DFT results

bare amorphous HfO2 plus 0.8 HBr/nm², recoil ejection of OH from the surface, COM kick to OH along the outward normal, 2 O-Hf bonds to slab, group's O at depth 1.17 Å from topmost atom, A_cell = 1.19 nm², T = 0 K | r²SCAN+rVV10 on r²SCAN geometries (remark: not checked against measurements; a learned potential made the glass) | unrelaxed removal energy of neutral OH (all atoms fixed) 6.64 eV
Si(110) with one Si-H bond per outermost atom, of which 0.8 per nm² are converted to Si-F, recoil ejection of F from the surface, outermost F atom with 1 F-Si bond to the surface, recoil along the outward surface normal, 1.25 nm² cell, 0 K | r²SCAN+rVV10 on r²SCAN geometries (remark: the same calculation in r2SCAN missed its lab check on differences between elements' cohesive energies) | vertical dissociation energy for removing a neutral fluorine atom at fixed geometry 5.85 eV